First-principles data

At the r²SCAN level, the (010) Fe2Nb2O7 surface in C2/m (12.1 Å film) shows an IP of 4.70 eV.

According to HSE, the (010) Hg3STe2 surface in Cmc21 (11.5 Å film) has an IP of 5.56 eV.